Simulation summary

rev-vdW-DF2 run on CdSnSi2O6 in R-3 finished: hole effective mass (harmonic mean over directions) = 0.755 m_0
optPBE-vdW run on trigonal Pb2CdSnSe4 in P3m1, #156 finished: hole effective mass (harmonic mean over directions) = 0.586 m_0
r²SCAN+D3(BJ) run on monoclinic XeC2O4F2 in C2/m, #12, -3% biaxial strain parallel to (100) (remark: doubtful) finished: hole effective mass (harmonic mean over directions) = 4.676 m_0
r2SCAN run on CdHg2Zn2S5 in R3m, at 4 GPa finished: hole effective mass (harmonic mean over directions) = 0.330 m_0
TASK run on monoclinic YScSe2O6F2 in Pm, #6 (remark: doubtful) finished: hole effective mass (harmonic mean over directions) = 2.139 m_0
PBEsol run on triclinic Mg4TiSnO8 in P-1, #2 (remark: doubtful) finished: hole effective mass (harmonic mean over directions) = 2.204 m_0
mTASK run on triclinic Rb2Sb2OSe3 in P1, #1 (remark: doubtful) finished: hole effective mass (harmonic mean over directions) = 5.151 m_0
WC run on monoclinic Mg6Te5Se in C2/m, #12, uniaxial strain ∥ [010]: -3.6%, transverse dimensions constant finished: hole effective mass (harmonic mean over directions) = 0.304 m_0, E_strained − E_unstrained = 10.51 meV/atom, σ (uniaxial, tension positive) = -3.869 GPa
HLE17 run on 3R-MoSe2 in R3m, #160, ε_[0001] = -2%, uniaxial finished: hole effective mass (harmonic mean over directions) = 1.032 m_0; vs measured: MoSe2 (phase not stated): hole mass 0.75 m_e (monolayer, spin-resolved, heavier of two spin-split valence bands)
r²SCAN+D3(BJ) run on C14H10P4 in P-1 (remark: doubtful) finished: hole effective mass (harmonic mean over directions) = 1.793 m_0
TASK run on orthorhombic TlNa4Cl5 in Immm, #71 (remark: doubtful) finished: hole effective mass (harmonic mean over directions) = 0.815 m_0
PBEsol run on monoclinic NaO2Br in C2/c, #15, lattice parameters set to NaO2Cl values finished: hole effective mass (harmonic mean over directions) = 3.039 m_0, isotropic shear modulus μ (Hill approximation) = 14.70 GPa, Young's modulus E in the Hill approximation = 38.29 GPa, Voigt-Reuss-Hill Poisson ratio ν_VRH = 0.303, polycrystalline longitudinal sound velocity = 3.721 km s⁻¹
PBEsol run on monoclinic BaPd2S4 in P2_1/m, #11, +1.6% biaxial strain parallel to (001) finished: hole effective mass (harmonic mean over directions) = 1.125 m_0, E_strained − E_unstrained = 2.300 meV/atom, average in-plane normal stress (+ tensile, − compressive) = 1.107 GPa
rVV10 run on C14H12F12I2N2 in P-1 (remark: doubtful) finished: hole effective mass (harmonic mean over directions) = 4.771 m_0
rSCAN run on PbGeSi4N8 in I-4 finished: hole effective mass (harmonic mean over directions) = 1.494 m_0
MS1 run on tetragonal C5H5NO in P4_12_12, #92, 4 GPa finished: hole effective mass (harmonic mean over directions) = 2.793 m_0